Computed values

- In4 Pb3 Sn1 (C222, No. 21): MACE-MPA-0 (machine-learned potential) bulk modulus 37 GPa
- H1 K1 Na1 P1 (P3m1, No. 156): PBEsol bulk modulus 19 GPa
- Ga1 N1 Zr2 (R-3m, No. 166): LDA bulk modulus 164 GPa
- B6 Ti2 Zr1 (R-3m, No. 166): HSE06 bulk modulus 263 GPa
- Ca1 Cl4 Fr2 (I4/mmm, No. 139): PBEsol bulk modulus 20 GPa
- Ag1 Cd2 Ga1 Se4 (I-42m, No. 121): PET-OMat-S+D3(BJ) (machine-learned potential) bulk modulus 52 GPa
- Cr2InGaO6 (Pm): PBEsol bulk modulus 177 GPa
- Co2 Ru1 W1 (I-4m2, No. 119): PET-OMat-S (machine-learned potential) bulk modulus 244 GPa
- Ag1 Bi1 F4 (P4/mmm, No. 123): PBEsol bulk modulus 80 GPa
- In2GaP3 (R3): PET-OMat-S (machine-learned potential) bulk modulus 62 GPa
- H1 In1 S2 (R3m, No. 160): MACE-MPA-0 (machine-learned potential) bulk modulus 32 GPa
- ordered Mg0.8Zn0.2O (I4/mmm, No. 139): PBEsol bulk modulus 166 GPa
- Ga4 Pt3 Sr1 (P4/mmm, No. 123): HSE06 bulk modulus 99 GPa
- Hg2SnSiAs4 (I-4): PBEsol bulk modulus 60 GPa
- LiVOsSn (F-43m): PET-MAD-S 1.6 (machine-learned potential) bulk modulus 162 GPa
- F1 Na2 O2 Rh1 (P-3m1, No. 164): PBEsol bulk modulus 100 GPa
- Ag1 Na1 S1 (Cmme, No. 67): r2SCAN bulk modulus 32 GPa
- CsKSbF6 (P3m1): SevenNet-0 (machine-learned potential) bulk modulus 16 GPa
- NbIrAl2 (P4/mmm): r2SCAN bulk modulus 190 GPa
- Mo5 Nb1 Ta2 (C2/m, No. 12): HSE06 bulk modulus 254 GPa
- ordered Na2Se0.25S0.75 (Pm-3m, No. 221): PBEsol bulk modulus 29 GPa
- Ga1 Nb1 Pt1 (F-43m, No. 216): LDA bulk modulus 194 GPa
- ordered Mg2.5Cd0.5Pt2Au (I4/mmm, No. 139): PBEsol bulk modulus 124 GPa
- ordered Mg0.5Hg0.5S (P3m1, No. 156): PBEsol bulk modulus 59 GPa